Calculated properties

Formula  Space group  Case  Functional  Result
BaCaSb3  Pnna, #52  (1 1 0) surface plane  r²SCAN+rVV10  surface energy per unit area 0.56 J/m^2
Nb3Mo2O12  Pbcn, #60  -  DFT-r2SCAN  total magnetic moment per atom 0.18 μB per atom